DFT-LDA run on tetragonal UAg₂Ge₂ (space group I4/mmm) (remark: doubtful: it includes the strain energy of another functional's geometry) finished: formation energy per atom = 0.04 eV per atom
DFT-LDA run on rhombohedral PtIr₂Ge₄ (space group R-3m) (remark: doubtful: it includes the strain energy of another functional's geometry) finished: formation energy per atom = -0.32 eV per atom
MACE-MPA-0 (machine-learned potential) run on monoclinic La₂Zn₃Ag₅ (space group C2) finished: formation energy per atom = -0.21 eV per atom
HSE06 hybrid DFT run on trigonal Fe₃Co₄Pt₃ (space group P3m1) (remark: doubtful: it includes the strain energy of another functional's geometry) finished: formation energy per atom = -0.15 eV per atom
vdW-DF-C09 run on scheelite hafnium germanate (remark: doubtful: it includes the strain energy of another functional's geometry) finished: formation energy per atom = -2.80 eV per atom
MS0 run on triclinic In₄SiGeS₁₀ (space group P1) (remark: doubtful: it includes the strain energy of another functional's geometry) finished: formation energy per atom = -0.50 eV per atom
r2SCAN meta-GGA run on Ba2HfZrF12 (space group C222) finished: formation energy per atom = -4.21 eV per atom
WC run on monoclinic AuSnBi (space group C2) (remark: doubtful: it includes the strain energy of another functional's geometry) finished: formation energy per atom = -0.03 eV per atom
DFT (PBEsol) run on tetragonal NbIr₃Al₂ (space group P4/mmm) finished: formation energy per atom = -0.83 eV per atom
LAK run on Ti2PtNiSi2 (space group R3m) finished: formation energy per atom = -0.82 eV per atom
PET-OMAD-S (machine-learned potential) run on rhombohedral LiNaPb₂Cl₆ (space group R3), 12% unlike-species pairs, R3 ordering finished: formation energy per atom = -1.40 eV per atom
DFT (PBEsol) run on trigonal MoCrGaC (space group P-3m1) finished: formation energy per atom = -0.18 eV per atom